Computed values

crystal; space group; system; theory; result
TiW2Cu2; P4/nmm; -; GGA-PBE; "volumetric mass density 12.32 g cm⁻³; E_hull (compound itself excluded from the hull) 13 meV per atom; cohesive energy (E_coh) 5.89 eV atom⁻¹; electronic density of states at the Fermi level N(EF) 0.39 per eV per atom"
Ca3Zn4Si2; #8; spin-restricted; r²SCAN; "volumetric mass density 4.05 g cm⁻³; cohesive energy (E_coh) 2.79 eV atom⁻¹; electronic density of states at the Fermi level N(EF) 0.32 per eV per atom"
Li6MgPb2; #156; -; r²SCAN; bulk elastic modulus 28 GPa
Co2NiPt; P42/mmc; transition: Curie; PBE force theorem, Monte Carlo; TC (magnetic force theorem) 1078 K
MoB2O6; #1; -; r²SCAN; mean atomic volume 12.1 Å³/atom
Lu4O5S; C2/c; -; r²SCAN; mean atomic volume 14.2 Å³/atom
KNaF2; #141; -; r²SCAN; formation energy from the elements -2.89 eV atom⁻¹
TlYSe2; #194; -; r2SCAN+rVV10; mean atomic volume 28.6 Å³/atom